CoMoRuTi [Pmmm, No. 47] by DFT-PBE → atomic volume 14 Å³/atom
CGeSn<sub>2</sub> [R3m, No. 160] by DFT-PBE (remark: without LO-TO splitting) → highest-frequency Γ mode without LO–TO splitting 502 1/cm